Compound, Symmetry, Case, Theory, Remark, Spin-up minus spin-down p occupation in the atom's PAW sphere [electrons]
baddeleyite (zirconium dioxide), -, "H interstitial defect next to a Ca-for-Zr substitution, charge 0, spin 1/2, about C1 symmetry, nucleus: O with 3 Zr at 2.11 to 2.17 Å and 1 O at 2.30 Å, 2.3 Å from the atom with the most spin", HSE06, this charge is never the stable one, 0.273
wurtzite gallium(III) nitride, P63mc, "Li-for-Ga substitution next to a Fe-for-Ga substitution, charge -2, spin 5/2, about Cs symmetry, nucleus: N with 1 Fe at 1.88 Å, 2 Ga at 1.88 Å and 1 Li at 2.08 Å, 1.88 Å from the atom with the most spin", HSE06, -, 0.166